Simulation summary

Q: What does N12 give for a (11-20)-oriented trigonal Bi2PtNi surface (No. 164) (slab thickness = 8.5 Å)?
A: The work function is 3.96 eV.

Q: What does DFT (r2SCAN) give for a (11-20)-oriented hexagonal Sc2NS surface (No. 194) (slab thickness = 8.3 Å)?
A: The work function is 2.89 eV.